DFT results

h-boron nitride in P63/mmc, Vac_N-Si_B, at the measured lattice, charge -1, spin 1/2, about C2 symmetry, nucleus: B with 3 N at 1.42 to 1.44 Å, 2.68 Å from the atom with the most spin, mean of 2 alike / hybrid DFT (HSE06) (remark: in a test radical the isotropic part was over 25% off the all-electron value) / ¹¹B isotropic HFCC 1.55 MHz / axial part b of the boron-11 hyperfine tensor (where A∥ = a + 2b) 1.03 MHz
3C-SiC in F-43m, B on Si's site next to a vacancy of Si, 3C polytype, charge -1, spin 1, about Cs symmetry, nucleus: B with 4 C at 1.66 to 1.79 Å, part of the defect, 4.96 Å from the atom with the most spin / hybrid DFT (HSE06) (remark: the ground state is unsure; may be spin-contaminated; in a test radical the isotropic part was over 25% off the all-electron value) / ¹¹B isotropic HFCC 7.22 MHz / axial part b of the boron-11 hyperfine tensor (where A∥ = a + 2b) -0.65 MHz